Computed values

We ran harmonic transition-state theory on rev-vdW-DF2 on the reaction Me-amd* → CH3NC(CH3)NCH2* + H* on Al-terminated Ni2Al3(10-11) (Me-amd: N,N'-dimethylacetamidinate) (remark: this method missed its lab check on barriers) and found that its log10 k_fwd (s⁻¹) at 200 °C is 0.8, its log10 k_fwd (s⁻¹) at 300 °C is 2.6, its log10 k_fwd (s⁻¹) at 400 °C is 3.9 and its log10 of the reverse rate constant in s⁻¹ at 300 °C, per site at unit coverages is 0.1. We ran HSE06-D3(BJ)//r2SCAN+rVV10 on the reaction Ti* + 4 F* + 2 HNMe2(g) → Ti vacancy + TiF2(NMe2)2(g) + 2 HF(g) at a top Ti atom (originally bonded to 4 O and 2 F) on fluorinated anatase TiO2 (101) slab with 10.3 F atoms per square nanometre (1.16 nm² cell) (remark: r2SCAN+rVV10 missed its lab check on which materials etch) and found that its energy of the overall reaction per atom removed is 5.28 eV. When an intermediate of the gas-phase ligand exchange Sc(Me-amd)Cp2 + AlH3 → ScHCp2 + AlH2(Me-amd) (singlet, with both the old and the new bonds; Me-amd: N,N'-dimethylacetamidinate) is calculated with r2SCAN-D4//ωB97X-D3(BJ) (remark: not checked against measurements), the 298 K enthalpy referenced to the isolated reactants is -157.6 kJ mol⁻¹. When an O atom (bonded to 3 In at 2.14 to 2.26 Å) in amorphous indium gallium zinc oxide with an atomic ratio of In:Ga:Zn = 10:1:1 (defect-free, quenched sample 5) is calculated with HSE06 on r2SCAN geometries (remark: such values missed their lab check; a learned potential made the glass), the ¹⁷O quadrupolar coupling constant C_Q is 3.70 MHz.